| compound | space group | case | theory | remark | result |
|---|---|---|---|---|---|
| tetragonal HfZrTi2Cu4Si8 | I4mm | sheared by +4.5% between the [110] and [001] axes | CHGNet 0.3.0 (machine-learned potential) | - | total energy per atom referenced to zero strain 0.013 meV/atom; shear stress τ 0.930 GPa |
| monoclinic Ba2LaNbO6 | C2/m | sheared by +1.5% between the [010] and [100] axes | PBEsol | - | total energy per atom referenced to zero strain 0.303 meV/atom; shear stress τ 0.415 GPa |
| tetragonal Ca4Zn2N2BiSb | P4/mmm | sheared by +4.5% between the [001] and [110] axes | MACE-MPA-0 (machine-learned potential) | - | total energy per atom referenced to zero strain 5.801 meV/atom; shear stress τ 1.972 GPa |
| monoclinic ordered Zr2Te2.5S0.5 | C2/m | +3% (010) biaxial strain, out-of-plane dimension fixed | PET-OMAD-S (machine-learned potential) | - | total energy per atom referenced to zero strain 16.08 meV/atom; mean in-plane stress (negative in compression) 3.004 GPa |
| MgVBr6 | R-3 | -1.5% biaxial strain in the (0001) plane | MACE-MPA-0 (machine-learned potential) | - | total energy per atom referenced to zero strain 1.305 meV/atom; mean in-plane stress (negative in compression) -0.521 GPa |
| cubic stannic oxide | Pa-3 | sheared by +3.38% between the [110] and [001] axes | MACE-MPA-0 (machine-learned potential) | - | total energy per atom referenced to zero strain 4.005 meV/atom; shear stress τ 3.301 GPa |
| orthorhombic Co3Ni3Cu2 | Pmn2_1 | sheared by +2.25% between the [010] and [100] axes | MACE-MPA-0 (machine-learned potential) | - | total energy per atom referenced to zero strain 1.153 meV/atom; shear stress τ 1.468 GPa |
| tetragonal RbGaHf2O6 | P4/mmm | +4.5% (110) biaxial strain, out-of-plane dimension fixed | r²SCAN | doubtful: two programs disagree under PBEsol | total energy per atom referenced to zero strain 60.40 meV/atom |